First-principles data

crystal	symmetry	system	observed	method	result
guanajuatite (bismuth(III) selenide)	-	-	Bi2Se3 (tetradymite, R-3m): density = 7.51 g/cm³	r2SCAN+D4	crystal density 7.18 g/cm³; energy above the lowest-energy combination of other phases 8 meV per atom
Cu2Zn2O3	P63/mmc	-	-	DFT-r2SCAN	crystal density 7.24 g/cm³; energy above the lowest-energy combination of other phases 204 meV per atom; crystal binding energy relative to isolated atoms 3.70 eV/atom; electronic density of states at the Fermi level N(E_F) 0.41 per eV per atom
Cu2Ge2MoTe5	P1	spin-unpolarized	-	r2SCAN+rVV10	crystal density 6.43 g/cm³; crystal binding energy relative to isolated atoms 3.61 eV/atom; electronic density of states at the Fermi level N(E_F) 0.171 per eV per atom
CuV8O20	C2	-	-	DFT-r2SCAN	crystal density 3.57 g/cm³; energy above the lowest-energy combination of other phases 27 meV per atom; crystal binding energy relative to isolated atoms 5.76 eV/atom; electronic density of states at the Fermi level N(E_F) 0.19 per eV per atom
Nb8V3N12	R-3m	-	-	DFT-r2SCAN	crystal density 7.40 g/cm³; energy above the lowest-energy combination of other phases 60 meV per atom; crystal binding energy relative to isolated atoms 6.60 eV/atom; electronic density of states at the Fermi level N(E_F) 0.24 per eV per atom
YCuS2	P21/c	-	-	DFT-r2SCAN	crystal density 4.84 g/cm³; energy above the lowest-energy combination of other phases -9 meV per atom; crystal binding energy relative to isolated atoms 5.09 eV/atom
NdZr3Ta2	Pm	spin-unpolarized	-	DFT-r2SCAN	crystal density 9.17 g/cm³; electronic density of states at the Fermi level N(E_F) 1.062 per eV per atom
BaWC2	P1	-	-	r2SCAN+rVV10	crystal density 7.49 g/cm³; energy above the lowest-energy combination of other phases 189 meV per atom; crystal binding energy relative to isolated atoms 6.48 eV/atom; electronic density of states at the Fermi level N(E_F) 0.33 per eV per atom
Ag3RuCl6	C2/m	-	-	r2SCAN+rVV10	crystal density 4.73 g/cm³; energy above the lowest-energy combination of other phases 27 meV per atom; crystal binding energy relative to isolated atoms 3.11 eV/atom
Be23Si5N22	Pmm2	-	-	DFT-r2SCAN	crystal density 2.99 g/cm³; energy above the lowest-energy combination of other phases 44 meV per atom; crystal binding energy relative to isolated atoms 5.57 eV/atom
CuMn2O3	P-1	-	-	r2SCAN+U	crystal density 5.26 g/cm³; energy above the lowest-energy combination of other phases 51 meV per atom
Cu3PSe2S2	Pmn21	-	-	DFT-r2SCAN	crystal density 4.92 g/cm³; energy above the lowest-energy combination of other phases 19 meV per atom; crystal binding energy relative to isolated atoms 3.52 eV/atom
Ag2RuF6	P42/mnm	-	-	DFT-r2SCAN	crystal density 5.10 g/cm³; energy above the lowest-energy combination of other phases -20 meV per atom; crystal binding energy relative to isolated atoms 3.59 eV/atom
Si3S4	C2	-	-	r2SCAN+rVV10	crystal density 2.33 g/cm³; energy above the lowest-energy combination of other phases 31 meV per atom; crystal binding energy relative to isolated atoms 4.44 eV/atom
BaTiO	I4/mmm	-	-	DFT-r2SCAN	crystal density 5.60 g/cm³; energy above the lowest-energy combination of other phases 211 meV per atom; crystal binding energy relative to isolated atoms 4.93 eV/atom
LaCrCoSi2	P4/nmm	-	-	DFT-PBEsol	crystal density 6.22 g/cm³; energy above the lowest-energy combination of other phases 101 meV per atom; electronic density of states at the Fermi level N(E_F) 0.55 per eV per atom